First-principles data

r2SCAN predicts that the (101) surface of tetragonal Zn8Be8Ge15RuN32 in P-4, tetragonal has a γ_surf of 2.00 J m⁻².

r2SCAN gives MgFe7Sc15InS32 in R3m a density of 3.17 g/cm3 and an E_coh of 5.10 eV/atom.

r²SCAN+U predicts that monoclinic Sr7CrTa4V4O24 in P2/c, monoclinic has an E_f of -3.14 eV/atom.

the study of doping limits (r²SCAN+rVV10, against HSE06's band edges) predicts that rhombohedral HgMo2Te4 in R-3m, rhombohedral has a Fermi-level limit for hole doping, measured upward from the top of the valence band of 0.23 eV and an n-type pinning energy below the CBM of -0.80 eV.

r²SCAN+rVV10 predicts that orthorhombic B3AsP2 in Cmc2_1, orthorhombic has an E_f of -0.35 eV/atom.

r2SCAN gives cubic TlPb3Te4 in Pm-3m, cubic an E_f of -0.42 eV/atom.

r2SCAN gives trigonal SrAlGeH in P3m1, trigonal an E_f of -0.61 eV/atom.

r2SCAN gives monoclinic Li15IrNb2O15 in C2/m, monoclinic an E_f of -2.22 eV/atom.

r²SCAN+rVV10 predicts that the (110) surface of tetragonal La2Sn in I4/mmm, tetragonal has a γ_surf of 0.89 J m⁻².

r²SCAN+U predicts that monoclinic SrLaNiTaO6 in Pc, monoclinic has a mean atomic volume of 12.6 Å3/atom.

r²SCAN+rVV10 gives cubic CdIn6SnP8 in F-43m, cubic an E_f of -0.28 eV/atom.

r²SCAN+rVV10 predicts that hexagonal LiCaAs in P-62m, hexagonal has a density of 3.27 g/cm3, an E_compound − E_competing phases of 7 meV per atom and an E_coh of 3.53 eV/atom.

HSE06 predicts that triclinic Bi12AuTa3O28 in P1, triclinic has an E_f of -1.45 eV/atom.

B3LYP predicts that monoclinic LaCu16Zn8Ge7S31Br in Cm, monoclinic has a total magnetic moment per atom of 0.00 Bohr magnetons per atom.

r2SCAN predicts that the (310) surface of tetragonal MnFeCo2 in P4/mmm, tetragonal has a γ_surf of 2.72 J m⁻².

HSE06 gives trigonal RbTh2Sb3 in P-3m1, trigonal a calculated direct band gap of 1.05 eV and a calculated band gap including spin-orbit coupling of 0.42 eV.

r²SCAN+rVV10 gives the (001) surface of tetragonal NaYS4 in P4/nbm, tetragonal (atoms: as cut, against: TiO2) an E_vac − E_VBM (semilocal DFT) of 1.24 eV, a semilocal EA of 0.00 eV, a barrier for electrons from rutile TiO2 without a hybrid of 5.34 eV, a barrier for holes from rutile TiO2 without a hybrid of -6.31 eV and a limiting barrier from rutile TiO2 without a hybrid of -6.31 eV.

r2SCAN gives the (121) surface of orthorhombic NaPd3Ge2 in Imma, orthorhombic a γ_surf of 1.03 J m⁻².

r2SCAN gives trigonal Cu4Te in P-3, trigonal a mean atomic volume of 17.0 Å3/atom.

r2SCAN predicts that W3TcSi8 in P4/mmm has a density of 9.10 g/cm3, an E_compound − E_competing phases of 29 meV per atom, an E_coh of 5.96 eV/atom and a DOS at EF of 0.15 per eV per atom.

r2SCAN predicts that the (112) surface of Ti3Ga in I4/mmm has a work function of 4.25 eV.

HSE06 predicts that orthorhombic Rb2CuVSe4 in Fddd, orthorhombic has a calculated VBM–CBM gap of 1.96 eV.

r2SCAN predicts that the (001) surface of cubic Ag in Im-3m, cubic has a work function of 4.02 eV. When Ag (fcc, Fm-3m) is measured, the work function is 4.64 eV (single crystal, (001) face).

HSE06 predicts that K2Ti2O5 in C2/m has a calculated VBM–CBM gap of 5.18 eV.

r2SCAN gives tetragonal VW4 in I4/mmm, tetragonal an E_f of -0.07 eV/atom.

r2SCAN gives CaLaYO4 in Pnma a mean atomic volume of 14.7 Å3/atom.

r²SCAN+rVV10 gives InAlS3 in Cmc21 a total magnetic moment per atom of 0.00 Bohr magnetons per atom.

r2SCAN gives a neutral vacant O site in tetragonal Ba2FeWO8 in I-4, tetragonal (at the O-rich extreme) a defect formation energy of 1.58 eV.

PBEsol gives a dilute Sb solute in CrSi in P4/nmm a Sb solution energy E_sol of 2.14 eV, an enthalpy of dissolution per Sb atom at saturation of 2.14 eV, a Sb-induced volume change per dopant atom of 9.8 Å3 and a heat of solution at saturation minus that from the element of 0.00 eV.

r2SCAN predicts that rhombohedral Nb3C2O2 in R-3m, rhombohedral has a total magnetic moment per atom of 0.00 Bohr magnetons per atom.

the study of a defect (r²SCAN, against HSE06's band edges) gives an interstitial H atom in cinnabar-type HgSe a defect formation energy E_f (EF at midgap, most favorable chemical potentials) of 1.21 eV.

HSE06 gives tetragonal NiSi3P4 in I-42m, tetragonal a calculated VBM–CBM gap of 0.91 eV.